DFT results

a 3-monolayer-thick WSe₂ film stacked AbA/BcB/AbA (registry given bottom first, anions in caps, symmetric dual-gate FET doping, electronic T = 300 K, frozen ions) was studied in rev-vdW-DF2 with spin-orbit coupling (remark: not checked against measurements), where its fraction of carriers in layer 1 from the bottom at an electron density of 1×10¹³ cm⁻² equals 0.31, its fraction of carriers in layer 2 from the bottom at an electron density of 1×10¹³ cm⁻² equals 0.37, its fraction of carriers in layer 3 from the bottom at an electron density of 1×10¹³ cm⁻² equals 0.31, its fraction of carriers in layer 1 from the bottom at an electron density of 3×10¹³ cm⁻² equals 0.33, its fraction of carriers in layer 2 from the bottom at an electron density of 3×10¹³ cm⁻² equals 0.33 and its fraction of carriers in layer 3 from the bottom at an electron density of 3×10¹³ cm⁻² equals 0.33.
Within rev-vdW-DF2 with spin-orbit coupling, 3L MoS₂ (AbA CaC AbA) (registry given bottom first, anions in caps, symmetric dual-gate FET doping, electronic T = 300 K, frozen ions) (remark: not checked against measurements) is found to have a fraction of carriers in layer 1 from the bottom at an electron density of 1×10¹³ cm⁻² of 0.24, a fraction of carriers in layer 2 from the bottom at an electron density of 1×10¹³ cm⁻² of 0.53, a fraction of carriers in layer 3 from the bottom at an electron density of 1×10¹³ cm⁻² of 0.24, a fraction of carriers in layer 1 from the bottom at an electron density of 3×10¹³ cm⁻² of 0.27, a fraction of carriers in layer 2 from the bottom at an electron density of 3×10¹³ cm⁻² of 0.46 and a fraction of carriers in layer 3 from the bottom at an electron density of 3×10¹³ cm⁻² of 0.27.
Within DFT (LDA), a 3-layer stack of InSe in AbbA CaaC AbbA stacking (registry given bottom first, anions in caps, symmetric dual-gate FET doping, electronic T = 300 K, frozen ions) (remark: not checked against measurements) is found to have a fraction of carriers in layer 1 from the bottom at an electron density of 1×10¹³ cm⁻² of 0.33, a fraction of carriers in layer 2 from the bottom at an electron density of 1×10¹³ cm⁻² of 0.34, a fraction of carriers in layer 3 from the bottom at an electron density of 1×10¹³ cm⁻² of 0.33, a fraction of carriers in layer 1 from the bottom at an electron density of 3×10¹³ cm⁻² of 0.33, a fraction of carriers in layer 2 from the bottom at an electron density of 3×10¹³ cm⁻² of 0.33 and a fraction of carriers in layer 3 from the bottom at an electron density of 3×10¹³ cm⁻² of 0.33.
a 3-layer stack of MoSe2 in AbA BcB AbA stacking (sites lettered from the bottom, anions in capitals, doped by two symmetric gates, carriers at 300 K, atoms held fixed) was studied in r²SCAN+rVV10 (remark: not checked against measurements), where its fraction of carriers in layer 1 from the bottom at an electron density of 1×10¹³ cm⁻² equals 0.32, its fraction of carriers in layer 2 from the bottom at an electron density of 1×10¹³ cm⁻² equals 0.36, its fraction of carriers in layer 3 from the bottom at an electron density of 1×10¹³ cm⁻² equals 0.32, its fraction of carriers in layer 1 from the bottom at an electron density of 3×10¹³ cm⁻² equals 0.35, its fraction of carriers in layer 2 from the bottom at an electron density of 3×10¹³ cm⁻² equals 0.29 and its fraction of carriers in layer 3 from the bottom at an electron density of 3×10¹³ cm⁻² equals 0.35.
Within r²SCAN+rVV10, a 3-layer stack of WS2 in AbA BcB CaC stacking (sites lettered from the bottom, anions in capitals, doped by two symmetric gates, carriers at 300 K, atoms held fixed) (remark: not checked against measurements) is found to have a fraction of carriers in layer 1 from the bottom at an electron density of 1×10¹³ cm⁻² of 0.48, a fraction of carriers in layer 2 from the bottom at an electron density of 1×10¹³ cm⁻² of 0.33, a fraction of carriers in layer 3 from the bottom at an electron density of 1×10¹³ cm⁻² of 0.19, a fraction of carriers in layer 1 from the bottom at an electron density of 3×10¹³ cm⁻² of 0.44, a fraction of carriers in layer 2 from the bottom at an electron density of 3×10¹³ cm⁻² of 0.27 and a fraction of carriers in layer 3 from the bottom at an electron density of 3×10¹³ cm⁻² of 0.29.